Simulation summary

| Compound | Symmetry | Case | Functional | Remark | Result |
|---|---|---|---|---|---|
| Li₁₄O₁₄Pb₃Rb₂ | No. 71 | Ba_Rb, in the growth limit that most favours this defect | r2SCAN with HSE06 band edges | further charges may be stable | midgap formation energy 0.15 eV |
| BaCaFeF7 | P2/c | (010) surface, ending in half a plane of F over 2 F | r2SCAN+U | - | calculated band gap energy at the crystal face 3.45 eV |
| ordered Hf₀.₅Zr₀.₅Se₂ | No. 12 | - | r2SCAN+rVV10 | - | exfoliation energy 16.6 meV/Å²; exfoliation energy 68 meV per atom; E_exf (lower-energy stacking) 18.9 meV/Å² |
| KTl2IrBr8 | P2/m | - | r2SCAN+rVV10 | - | minimum iridium–bromine bond distance d_min 2.46 Å; minimum thallium–bromine bond distance d_min 2.97 Å; minimum potassium–bromine bond distance d_min 3.31 Å |
| AgO₃Ru (0001) surface | No. 148 | Ag-terminated, with 3 O beneath, from the bulk band edges | HSE06 | - | EA 4.0 eV |
| ζ-Fe2N-type CW₂ (010) surface | - | CW2-terminated, with CW2 beneath | r2SCAN | - | outward shift δz of outer W atoms with respect to mid-slab -0.24 Å; outward shift δz of outer C atoms with respect to mid-slab 0.10 Å |
| CrFe₂Rh | No. 139 | - | r2SCAN | - | site-resolved magnetic moment (Cr) -3.09 μ_B; site-resolved magnetic moment (Fe) 2.99 μ_B; site-resolved magnetic moment (Rh) 0.43 μ_B |
| In₃Rh₂Ti₃ (101̄0) surface | No. 189 | In-terminated, with Rh beneath | r2SCAN | - | work function Φ 4.5 eV |
| hexagonal La2O3 | P-3m1 | Si on La's site next to a vacancy of La | HSE06 | the host may rearrange around Si_La–v_La(0); Si_La–v_La can rearrange into a lower defect | metastable charge-state transition level (0/−) referenced to the VBM 1.70 eV; metastable charge-state transition level (0/−) under the CBM 3.60 eV |
| B₂C₈N₈Zn | No. 164 | - | HSE06 | - | calculated 1L band gap 6.87 eV |
| Ti3AlC2 | P63/mmc | dilute Pt solute | r2SCAN | it replaces Al; with a chemical potential of -0.78 eV for the replaced atom | solution energy relative to the elemental solute -1.09 eV |
| ordered InAs₀.₈₇₅P₀.₁₂₅ | No. 216 | Va_As, Wyckoff site 4a, x = 0, y = 0, z = 0 | HSE06 | further charges may be stable | charge-state transition level (3+/+) referenced to the VBM 0.11 eV; charge-state transition level (3+/+) under the CBM 0.42 eV; charge-state transition level (+/0) referenced to the VBM 0.53 eV; charge-state transition level (+/0) under the CBM 0.00 eV |
| AlCuGeS₄ | No. 82 | F_S, in the growth limit that most favours this defect | r2SCAN with HSE06 band edges | - | midgap formation energy 1.89 eV |
| AgMoO₆P | No. 14 | Cr_Mo, 4e site at (0.14, 0.1, 0.89), most favorable growth conditions for the defect | r2SCAN with HSE06 band edges | further charges may be stable | defect formation energy at the valence band maximum (q = 0) 1.92 eV; defect formation energy at the valence band maximum (q = -1) 3.59 eV; defect formation energy at the valence band maximum (q = -2) 6.67 eV |
| Fe₃Hf₂Mn (101̄1) surface | No. 166 | MnFe₂-terminated, with Hf beneath | r2SCAN | - | work function Φ 4.1 eV |
| B₂CuO₁₆S₄ | No. 2 | neutral Va_O, Wyckoff position 2i (0.3, 0.49, 0.79), O-rich limit | r2SCAN | - | formation energy before geometry optimization 2.23 eV; Δμ_tot 0.0 μ_B |
| B₆O₁₈Sr₇Zr (101̄1) surface | No. 148 | BO-terminated, with O beneath, from the bulk band edges | HSE06 | - | EA 1.5 eV |
| O₁₂Sc₂Se₄Sr | No. 2 | Hᵢ | DD-RSH-CAM | - | charge-state transition level (+/−) referenced to the VBM 4.50 eV; charge-state transition level (+/−) under the CBM 2.93 eV |
| CdPo (100) surface | No. 216 | terminated by half a layer of Cd, with Po beneath | r2SCAN+rVV10 | - | surface formation energy 0.3 J m⁻² |
| rhombohedral YOF | R-3m | interstitial Fe | r2SCAN with HSE06 band edges | further charges may be stable | charge-state transition level (+/0) referenced to the VBM 5.45 eV; charge-state transition level (+/0) under the CBM 1.19 eV |
| Ba₂O₃Sr | No. 71 | Sr_Ba | r2SCAN with HSE06 band edges | - | unpaired electron number in the q = +1 state 1; unpaired electron number in the q = 0 state 0.00 |
| NiPW (101̄0) surface | No. 189 | terminated by half a layer of NiPW, with Ni beneath | r2SCAN | - | work function Φ 4.4 eV |
| C₄N₄PtRb₂ | No. 74 | S_N, 8g (0.25, 0.53, 0.25) | HSE06 | - | charge-state transition level (+/0) referenced to the VBM 2.08 eV; charge-state transition level (+/0) under the CBM 1.40 eV |
| BaO₁₁Ti₅ | No. 14 | N_O, reduced coordinates (0.48, 0.24, 0.24), position 4e | HSE06 | further charges may be stable | charge-state transition level (3+/+) referenced to the VBM 2.14 eV; charge-state transition level (3+/+) under the CBM 2.23 eV; charge-state transition level (+/−) referenced to the VBM 2.25 eV; charge-state transition level (+/−) under the CBM 2.12 eV |